Computed values

* WMoO<sub>4</sub>Cl<sub>4</sub> in Pm: DFT (LDA) mixing energy relative to WO<sub>2</sub>Cl<sub>2</sub> and MoO<sub>2</sub>Cl<sub>2</sub> in the Pmc21 structure 1.775 meV per atom, maximum zone-centre phonon frequency ω<sub>max</sub> of the modelled cell 994.7 cm^-1